Calculated properties

Task: estimate the PBEsol result for Al6As3PSb2 in C2 (remark: doubtful).
Answer: ε∞ (isotropic average) 10.39 and static refractive index n(0) averaged over directions 3.224

Q: What does PBEsol give for TiSiO4 in Pmc21, No. 26?
A: The ε∞ (isotropic average) is 2.737 and the static refractive index n(0) averaged over directions is 1.654.